Computed values

According to DD-r²SCANH+SOC, SrGaAlTe4 in P4/nbm has a calculated smallest direct gap of 1.758 eV.